Simulation summary

| crystal | space group | case | method | remark | result |
|---|---|---|---|---|---|
| the gas-phase dissociation ScCl3(OH2)⁺ → ScCl3⁺ + H2O | - | - | ωB97M-V//ωB97X-D3(BJ) | not checked against measurements | dissociation energy D_0 1.96 eV |
| pristine TiN(100) | - | reaction Ru(EtCp)(dmpd) → Ru(dmpd)* + EtCp* (Ru(EtCp)(dmpd) = (2,4-dimethylpentadienyl)(ethylcyclopentadienyl)ruthenium) at a full inhibitor layer of butanal (bound by butanal → C4H7O* + ½ H2; 5.6 per nm²), 1.78 nm² supercell, gas pressure 10 Pa | transition-state theory on rev-vdW-DF2//r2SCAN+rVV10 | not checked against measurements; a surface atom is drawn up, over an unknown barrier; from a constrained structure, not a true saddle; the final products' energy is unknown; with estimated vibrations | log10 of the site-normalised net rate (s⁻¹) at 150 °C, parallel reactions not considered -79.4; log10 of the site-normalised net rate (s⁻¹) at 250 °C, parallel reactions not considered -64.5; log10 of the site-normalised net rate (s⁻¹) at 350 °C, parallel reactions not considered -54.3 |
| Mo(110) (bare) versus SiOCH, represented by methylated amorphous SiO2 with 2.8 Si–CH3 and 1.4 OH per nm² | - | initial uptake of bis(ethylcyclopentadienyl)ruthenium after the inhibitor 3-hexyne (100 Pa; a layer with a one-molecule gap in each cell wherever it stays), partial pressure of the precursor: 10 Pa | transition-state theory on r2SCAN+rVV10 (no better than guessing on published processes) | this method missed its lab check on sticking probabilities; first steps on ideal surfaces, not a film's selectivity; one patch of a glass that a learned potential made; the limits are for a further step that takes 1 s or no time; the slab may have a lower form; this approach missed its lab check on selectivity; uptake on Mo(110) is rough; uptake on SiOCH may be too high | lower limit of log10 of the uptake-rate ratio Mo(110)/SiOCH at 150 °C 16.3; upper limit of log10 of the uptake rate on Mo(110) over that on SiOCH at 150 °C 20.2 |
| otherwise H-passivated Si(001)-(2 × 1) surface | - | reaction Si2Cl6(g) → Si2Cl5* + Cl* (dissociative adsorption) at the two atoms of one dimer (bare Si and bare Si), A_cell = 2.36 nm² | r2SCAN+rVV10 | - | zero-point correction to the barrier height measured from the adsorbed reactants -0.01 eV; zero-point energy correction to the transition-state energy relative to the separated reactants 0.00 eV; ZPE(adsorbed pre-reaction complex) − ZPE(separated reactants) 0.01 eV; zero-point correction to the reaction energy (from the separated reactants to the product) 0.04 eV |
| amorphous In-Ga-Zn-O (In:Ga:Zn = 1:1:2) | - | O atom (bonded to 2 In and 2 Zn at 1.98 to 2.24 Å), non-defective cell, melt-quench realization 6 | HSE06 on r2SCAN geometries | such values missed their lab check; a learned potential made the glass | C_Q(¹⁷O) 4.02 MHz |
| cleavage of the SiCl(SH)–Cl bond in gas-phase SiCl2(SH) | - | - | B2GP-PLYP-D3(BJ)//ωB97X-D3(BJ) | not checked against measurements | bond dissociation energy at 0 K 2.81 eV |
| amorphous In-Ga-Zn oxide (In:Ga:Zn = 1:3:2) | - | O atom (bonded to 1 In and 2 Ga; 3.95 Å from the defect) at an O vacancy (charge 0; the missing O was bonded to 1 In, 1 Ga and 1 Zn; nearest metals Ga at 1.4 Å, Zn at 1.6 Å, In at 2.4 Å, Ga at 3.1 Å and In at 3.4 Å) | r²SCAN | such values missed their lab check; a learned potential made the glass | C_Q(¹⁷O) 5.62 MHz; η (EFG) 0.46 |
| Si_Co in CoSi(100) (Co/Si termination, site depth 0.9 Å) | - | Si shifts off the site during geometry optimization | BEEF-vdW on rescaled rev-vdW-DF2 geometries | the same calculation in rev-vdW-DF2 missed its lab check on pure metals | segregation energy ΔE_seg referenced to a like site 4.3 Å beneath the surface (negative values favour this site) -1.45 eV |
| otherwise H-terminated Si(001)-(2×1) with rebonded SB steps | - | reaction CH3* + H* → CH4(g) (recombinative desorption) at the two atoms of the upper terrace's last dimer (Ge-CH3 and Ge-H), in-plane supercell area 4.73 nm² | transition-state theory on r2SCAN+rVV10 | this method missed its lab check on barriers | log10[k(400 °C)/s⁻¹] -3.8; log10[k(600 °C)/s⁻¹] 0.2; log10[k(800 °C)/s⁻¹] 2.7; log10[k(1000 °C)/s⁻¹] 4.4 |
| octafluorocyclobutane adsorbed on amorphous InGaZnO4 with 6.9 OH per nm² | - | molecularly adsorbed at 0.86 per nm² | r2SCAN+rVV10 | not checked against measurements; one small patch, and a learned potential made the glass; the surface is metastable, as it has a lower form | electronic adsorption energy ΔE_ads, exothermic negative -0.58 eV |
| decomposition SiClI* → SiI* + Cl* over Ni-terminated δ-Ni2Si(100), indexed with b < a < c | - | - | RPBE//rev-vdW-DF2 | not checked against measurements; an adsorbate has partly split; a bond is so stretched that an adsorbate may be little more than its pieces | reaction energy with each species adsorbed separately 0.25 eV |
| bare Cu(111) | - | ordered monolayer of the phosphonic acid C10H6F17O3P (R-PO(OH)2 → RPO3H* + ½ H2, R = 1H,1H,2H,2H-perfluorodecyl), 3.04 molecules per nm², 1 per cell | rev-vdW-DF2 | this kind of calculation missed its lab check; such changes were mostly too negative | work function shift relative to the uncoated surface 0.15 eV |
| amorphous Ta2O5 with 4.7 OH per nm², carrying the product of O-H* + Ru(dmbd)(CO)3 → O-Ru(CO)3(dmbd·H)* | - | H2 adsorbed, in-plane cell area 1.27 nm² | r2SCAN+rVV10 | one patch of a glass that a learned potential made; the precursor's own reaction is doubtful; the slab has a lower form | minimum interatomic distance between H of the adsorbed molecule and O of the substrate surface 2.56 Å; net Bader charge of the adsorbed molecule 0.00 e |
| low-cristobalite SiO2(101) with 4.9 single silanol groups per square nanometre | - | reaction O-Mo(NtBu)2(NMe2)* → O-Mo(NtBu)(NMe2)(NH)* + Me2C=CH2 (alkene elimination; following O-H* + Mo(NtBu)2(NMe2)2 → O-Mo(NtBu)2(NMe2)* + HNMe2; the grafted Mo is bonded to one O of the surface), in-plane supercell area 1.63 nm² | r2SCAN+rVV10 | not checked against measurements | reaction energy including product desorption 2.14 eV; reaction energy to the separated products at the best site found 1.32 eV; ΔE(ads. products), pre-desorption reaction energy 1.58 eV; energy cost of desorbing the gaseous product from the surface 0.56 eV |
| amorphous HfO2 with 6.7 OH per 100 Å² of surface | - | reaction O-H* + HfCp(NMe2)3 → O-Hf(C5H5)(NMe2)2* + HNMe2 (HfCp(NMe2)3 = (cyclopentadienyl)tris(dimethylamido)hafnium) at a full inhibitor layer of 2,2,6,6-tetramethyl-3,5-heptanedione (enol) (bound by Hthd + OH* → C11H19O2* + H2O; 1.7 per nm²), 1.19 nm² supercell, gas pressure 10 Pa | transition-state theory on ωB97M-V//r2SCAN+rVV10 | not checked against measurements; from a constrained structure, not a true saddle; one patch of a glass that a learned potential made; the final products' energy is unknown; with estimated vibrations | log10 of the site-normalised net rate (s⁻¹) at 150 °C, parallel reactions not considered -49.0; log10 of the site-normalised net rate (s⁻¹) at 250 °C, parallel reactions not considered -41.0; log10 of the site-normalised net rate (s⁻¹) at 350 °C, parallel reactions not considered -35.6 |
| α-Al2O3 | R-3c | vacancy of Al, charge 0, spin 3/2, about C3 symmetry, nucleus: Al with 6 O at 1.84 to 1.99 Å, 1.87 Å from the atom with the most spin, mean of 3 alike | PBEsol on HSE06 geometries | the ground state is unsure; the isotropic part lacks core polarization | a_iso(²⁷Al) -5.61 MHz; b(²⁷Al) = (A∥ − A_iso)/2 0.32 MHz |
| the aqueous cleavage of the Si-Ge bond of SiH2(GeH3)-GeH3 (a cluster model of SiGe) by HF with H3O⁺ | - | 3 further explicit waters, etchant at 1 mol/L, its parts already together, direct path with no adduct | LC-ωPBE-D3(BJ)/SMD//B3LYP-D4 | this method missed its lab check; ωB97M-V's barriers for Ge and SiGe are far above those from measured etch rates | activation free energy at 25 °C (largest rise from the reactants or any earlier minimum) 140.3 kJ mol⁻¹; log10 k (Eyring, per bond, k in s⁻¹, 25 °C, 1 M preassociated etchant) -11.8 |
| amorphous ternary oxide containing gallium and zinc in a mole ratio of 1 to 2 | - | H atom (nearest O at 0.977 and 2.46 Å; its O has Ga at 1.91 Å (which has 4 O), Zn at 1.99 Å (4 O), Zn at 2.46 Å (5 O)) at interstitial H (charge 0; as a hydroxyl; nearest metals Ga at 2.4 Å, Zn at 2.5 Å, Ga at 2.6 Å, Zn at 2.7 Å and Zn at 2.8 Å) | r²SCAN | a learned potential made the glass; this form is never the stable one in HSE06 | s contribution to the local spin moment in the PAW sphere -0.002 electrons |
| SiC | F-43m | recoiling C atom, bonded to 4 Si, 184-atom cell at 0 K, kicked about 3° off [111], 68° from pointing at a bonded neighbour, on a line that passes 1.6 Å from the Si atom 3.2 Å ahead, one trajectory after a recoil of 20.6 eV | r2SCAN molecular dynamics | - | recoil atom kinetic energy after 2.47 fs 18.99 eV; recoil atom kinetic energy after 3.72 fs 17.60 eV; recoil atom kinetic energy after 5 fs 16.08 eV; recoil atom kinetic energy after 7.71 fs 12.52 eV; recoil atom kinetic energy after 10.72 fs 8.27 eV; recoil atom kinetic energy after 16.45 fs 4.63 eV |
| gas-phase dissociative electron attachment e⁻ + GaMe2(nPr) → GaMe(nPr)⁻ + CH3 | - | - | ωB97M-V//ωB97X-D3(BJ) | not checked against measurements | thermochemical onset at 0 K 2.21 eV |
| AsI(g) + e⁻ → As⁻(g) + I(g) | - | - | CCSD(T)//ωB97X-D3(BJ) | not checked against measurements | thermochemical onset at 0 K 1.20 eV |
| neutral B atom interacting with a neutral Bi atom in vacuum | - | energy: CM frame, scattering: classical, potential: repulsive part, state: lowest found | scalar-relativistic r2SCAN | not checked against measurements | momentum-transfer cross section at 100 eV 2.93 Å²; momentum-transfer cross section at 300 eV 1.68 Å²; momentum-transfer cross section at 1000 eV 0.813 Å²; momentum-transfer cross section at 3000 eV 0.366 Å² |
| anatase TiO2 with 2 Er for Ti and 1 O vacancy in 16 formula units | - | lowest arrangement found, stress-free, space group P1 | r2SCAN+rVV10 | not checked against measurements; the anatase cell is probably only metastable | length of the shortest cell axis 3.803 Å; second-longest unit-cell edge 3.803 Å; max(a, b, c) 9.883 Å; formula-unit volume 35.73 Å³; largest displacement magnitude u_max from ideal positions 0.54 Å |
| zirconium diphosphide | Pnma | - | optB88-vdW//rev-vdW-DF2 | not checked against measurements | harmonic Gibbs free energy of formation at 200 °C from solid Zr and black phosphorus -0.998 eV/atom; harmonic Gibbs free energy of formation at 300 °C from solid Zr and black phosphorus -0.993 eV/atom; harmonic Gibbs free energy of formation at 400 °C from solid Zr and black phosphorus -0.988 eV/atom |
| the gas-phase reaction SnMe3(O2CH) → SnHMe3 + CO2 | - | - | transition-state theory on PBE0-D3(BJ) | not checked against measurements | log10 k_uni (s⁻¹) in the high-pressure limit at 200 °C -4.0; log10 k_uni (s⁻¹) in the high-pressure limit at 300 °C -1.0; log10 k_uni (s⁻¹) in the high-pressure limit at 400 °C 1.1 |
| cobalt disilicide | Fm-3m | unsupported Ø 1.01 nm nanowire with [110] axial orientation, made, modeled as a periodic Co8Si16 cell of 24 atoms | RPBE on rescaled r2SCAN geometries | run without spin, though it may be magnetic | g(EF), electronic density of states per atom at the Fermi level 0.652 states/(eV atom) |
| β-gallium(III) oxide | - | substitutional Cu impurity at the Ga site, Ga site in a shell of 6 O, mean radius 2.00 Å, charge states 0 and -1 with net moments of 2 μB and 1 μB respectively | HISS | such values missed their lab check | Franck–Condon relaxation energy in charge state 0 after a vertical transition from charge state -1 1.05 eV; electron–phonon coupling strength (Huang–Rhys factor) in charge state 0, from the geometry of charge state -1 20; effective vibrational energy ħΩ of the charge 0 state along the 0/-1 configuration coordinate 46 meV; Franck–Condon relaxation energy in charge state -1 after a vertical transition from charge state 0 1.12 eV; electron–phonon coupling strength (Huang–Rhys factor) in charge state -1, from the geometry of charge state 0 23; effective vibrational energy ħΩ of the charge -1 state along the 0/-1 configuration coordinate 43 meV |
| gas-phase reaction [LaCl3]2 → 2 LaCl3 | - | - | ωB97M(2)//PBE0-D3(BJ) | not checked against measurements | heat of dissociation at 298 K 202.9 kJ mol⁻¹ |
| (Ca, Si)-codoped w-Al0.75Sc0.25N with Ca on 4.17% and Si on 4.17% of cation sites | - | 0 GPa, Al32Sc12Si2Ca2N48 quasirandom supercell, single configuration | PBEsol | the same calculation in r2SCAN+rVV10 missed its lab check | high-frequency relative permittivity ε∞ perpendicular to c 5.28; optical dielectric constant along the c-axis 5.53 |
| the gas-phase protolysis Zn(C2H5)2 + HI → Zn(C2H5)I + C2H6 | - | - | r2SCAN-D4//ωB97X-D3(BJ) | the same calculation in ωB97M-V missed its lab check on activation energies | singlet TS enthalpy relative to isolated reactants (T = 298 K) -4.3 kJ mol⁻¹ |
| antipolar orthorhombic (Pbca) HfO2 with Al on 6.25% of the cation sites and compensating vacancies on 1.56% of the O sites | - | clamped to the polar phase's (001) plane at +2% biaxial strain, in its own lowest orientation, one quasi-random Hf30Al2O63 cell | PBEsol | not checked against measurements | shortest lattice parameter of the pseudocubic cell 4.900 Å; intermediate-length cell edge in the pseudocubic setting 5.098 Å; longest pseudocubic lattice parameter 5.323 Å |
| ZB indium(III) arsenide | - | As vacancy, 1×10²⁰ cm⁻³ of defects in the +1 charge state, neglecting phonon-carrier scattering | r2SCAN + T-matrix and Boltzmann transport | this method missed its lab check on dopants that give free carriers; the defect's scattering is probably a little low; the host's gap nearly or wholly closes in this functional; a lower structure may have been missed; this charge state may not be the stable one | phonon thermal conductivity at 200 K 10.7 W/(m K); phonon thermal conductivity at 400 K 6.51 W/(m K); phonon thermal conductivity at 600 K 4.76 W/(m K) |